WVTiGe₆ (P2), -1.2% uniaxial strain along [010] by MACE-MPA-0 (machine-learned potential) => volume 15.3 Å³ per atom
C40 Sn₂Hf, +2.4% biaxial strain in the (0001) plane, other dimensions held by r²SCAN+SOC (remark: doubtful) => energy relative to the unstrained cell 17.97 meV/atom